Computed values

Ti4CuAl3 (#160), (11-20) face, 5.7 Å thin film / EAM (force field) (remark: doubtful: the cells may differ in a second way, such as a distortion that only some of them made, so their differences needn't come from the stated change) / γ_surf: 1.32 J/m²
Sc5As4Se (#71), (010) face, 8.1 Å thin film / PBEsol / γ_surf: 0.75 J/m²
Hf4TiN5 (I4/m), (001) surface, 6.7 Å film / r2SCAN+SOC (remark: doubtful: it includes the strain energy of another functional's geometry) / γ_surf: 1.57 J/m²
Ca3Pt2In3 (P-62m), (10-10) surface, 6.4 Å film / r2SCAN+SOC / γ_surf: 0.91 J/m²
AgZn2BO4 (I-42m), (100) surface, 7.1 Å film / r2SCAN / γ_surf: 1.55 J/m²
Ca4Au2Ge (#166), (10-11) face, 4.3 Å thin film / HSE06 (remark: doubtful: it includes the strain energy of another functional's geometry) / γ_surf: 0.70 J/m²
SrY4Se5 (C2/m), (100) surface, 11.8 Å film / HSEsol (remark: doubtful: it includes the strain energy of another functional's geometry) / γ_surf: 0.98 J/m²
Ti5TaRu6 (#71), (001) face, 19.5 Å thin film / PET-OMat-S (machine-learned potential) / γ_surf: 2.39 J/m²
MgPdGa (#189), (10-10) face, 14.9 Å thin film / HSE06 (remark: doubtful: it includes the strain energy of another functional's geometry) / γ_surf: 1.09 J/m²
MgCd2Se2Te (P3m1), (11-20) surface, 4.4 Å film / WC (remark: doubtful: it includes the strain energy of another functional's geometry) / γ_surf: 0.32 J/m²
YCoSi (#129), (100) face, 9.8 Å thin film / r2SCAN / γ_surf: 1.68 J/m²
TiAl2 (#59), (010) face, 7.5 Å thin film / PBEsol / γ_surf: 1.66 J/m²
ordered HgSe0.4Te0.6 (#119), (100) face, 4.5 Å thin film / r2SCAN / γ_surf: 0.13 J/m²
Ba4SnP (P4/mmm), (101) surface, 9.1 Å film / r2SCAN+SOC (remark: doubtful: it includes the strain energy of another functional's geometry) / γ_surf: 0.35 J/m²
YScNi2Zn (Imm2), (010) surface, 10.4 Å film / PBEsol / γ_surf: 1.65 J/m²
Nb4CrN5 (#87), (100) face, 10.3 Å thin film / r2SCAN / γ_surf: 1.63 J/m²
TiIrCuAl (#216), (110) face, 8.5 Å thin film / r2SCAN / γ_surf: 1.89 J/m²
Y2CoSi2 (#12), (010) face, 4.1 Å thin film / PBEsol / γ_surf: 1.77 J/m²
BaMgGe (#198), (110) face, 5.1 Å thin film / vdW-DF-C09 (remark: doubtful: it includes the strain energy of another functional's geometry) / γ_surf: 0.76 J/m²
Mn2Rh3Ge (P-3m1), (11-20) surface, 4.2 Å film / r2SCAN / γ_surf: 1.86 J/m²
MgZn4S3Te2 (#160), (11-20) face, 4.0 Å thin film / PET-OMAD-S (machine-learned potential) / γ_surf: 0.23 J/m²
Y6Al2C (#225), (111) face, 22.1 Å thin film / LDA (remark: doubtful: it includes the strain energy of another functional's geometry) / γ_surf: 1.21 J/m²
Ni (Fm-3m), (110) surface, 7.3 Å film / LDA (remark: doubtful: it includes the strain energy of another functional's geometry) / γ_surf: 2.96 J/m² [expt.: Ni (Fm-3m): mean surface energy 1.86 J/m²]
Au2GeBi2 (#2), (010) face, 6.0 Å thin film / PBEsol / γ_surf: 0.48 J/m²
TiCoPtGa (#119), (100) face, 5.8 Å thin film / PBEsol / γ_surf: 2.38 J/m²
NbPt8 (I4/mmm), (001) surface, 7.8 Å film / r2SCAN+SOC (remark: doubtful: it includes the strain energy of another functional's geometry) / γ_surf: 2.32 J/m²
Cr4Ru (I4/m), (100) surface, 12.8 Å film / HSE06 (remark: doubtful: it includes the strain energy of another functional's geometry) / γ_surf: 3.22 J/m²
palladium (Pd), (311) face, 3.5 Å thin film / CHGNet 0.3.0 (machine-learned potential) / γ_surf: 1.38 J/m² [expt.: Pd (fcc, Fm-3m): mean surface energy 2.1 J/m²]
BaPt2Al2 (#129), (100) face, 6.6 Å thin film / rev-vdW-DF2 (remark: doubtful: it includes the strain energy of another functional's geometry) / γ_surf: 0.99 J/m²
WCr (#129), (001) face, 6.0 Å thin film / r2SCAN+rVV10 (remark: doubtful: it includes the strain energy of another functional's geometry) / γ_surf: 4.32 J/m²
Au4Si (I-42m), (110) surface, 8.0 Å film / PBEsol / γ_surf: 1.02 J/m²
TeO2 (Ima2), (100) surface, 10.4 Å film / MS1 (remark: doubtful: the cells may differ in a second way, such as a distortion that only some of them made, so their differences needn't come from the stated change) / γ_surf: 0.39 J/m²